First-principles data

[r²SCAN] ZrNiH3 (Cmcm): energy of formation = -0.5 eV per atom
[r²SCAN] barium titanium oxide (Ba3Ti2O6) (I4/mmm): energy of formation = -3.1 eV per atom